Simulation summary

According to r²SCAN, SrPt₅As₂ (strontium platinum arsenide) [Immm, no. 71] has an ε2^inter(0.5 eV) of 66, an ε2^inter(0.75 eV) of 42, an ε2^inter(1 eV) of 27, an ε2^inter(1.25 eV) of 23, an ε2^inter(1.5 eV) of 19 and an ε2^inter(2 eV) of 15.
At the GW (G0W0@r²SCAN) level, YVO₄ (yttrium vanadium oxide) [I4₁/amd, no. 141] shows a computed energy gap of 5.20 eV. Measurements on it find a band gap of 3.7 eV (host lattice of activated phosphor).
At the r²SCAN+U shifted to the HSE06 gap level, Li4NiSbO6 [C2] shows a RI (long-wavelength limit) of 2.02, a high-frequency dielectric constant ε∞ of 4.07, a RI at 589 nm of 2.15, a zero-frequency electronic birefringence Δn(0) of 0.228, a birefringence at 589 nm of 0.316 and a lowest photon energy with direct absorption coefficient α_dir ≥ 1 μm⁻¹ of 2.39 eV.
At the HSE06 level, ZnGaON [Pmc21] shows a computed Eg^dir of 2.67 eV and a computed band gap including spin-orbit coupling of 2.66 eV.
According to r²SCAN+rVV10, Na₂Sr₃Cl₈ (sodium strontium chloride) [C2/m, no. 12] has a volume per atom of 30.6 Å³/atom.
According to r²SCAN+rVV10, C₃₀H₃₄ [P1̄, no. 2] has a C45 of -0.8 GPa, a C46 of 3.0 GPa and a C56 of 0.6 GPa.
According to r²SCAN, ordered YGa₁.₅Al₀.₅ [Fmmm, no. 69] has a volume per atom of 21.1 Å³/atom.
According to r²SCAN, Ti3Co2Ir [P-3m1] has a fractional change in magnetic moment per fractional change in volume of 1.52 and a bulk modulus B of 188 GPa.
At the r²SCAN shifted to the HSE06 gap level, LiBa₂Si₃ (lithium barium silicide) [Fddd, no. 70] shows a computed optical absorption onset relative to Eg of 0.08 eV, a lowest photon energy with direct absorption coefficient α_dir ≥ 10 μm⁻¹ of 0.82 eV, a 589 nm absorption coefficient due to k-conserving transitions of 30 per μm and a η_max of an ideal 0.5 μm thick solar cell (direct transitions only) of 6.8 %.
According to r²SCAN, PdPtZn₂ intermetallic [P4/mmm, no. 123] has an average QTAIM charge of Pd of -0.37 e, an average QTAIM charge of Pt of -0.79 e and an average QTAIM charge of Zn of 0.58 e.
At the r²SCAN level, La₃Si₄ (lanthanum silicide) [Immm, no. 71] shows a volume-normalised absorption cross-section of a small spherical particle in water over 400–700 nm of 15 μm²/μm³ and a volume-normalised absorption cross-section of a small spherical particle in water over 700–1350 nm of 5.7 μm²/μm³.
According to r²SCAN, GdGeSbO₆ [P312, no. 149] has an average QTAIM charge of Gd of 2.30 e, an average QTAIM charge of Ge of 2.54 e, an average QTAIM charge of Sb of 3.07 e and an average QTAIM charge of O of -1.32 e.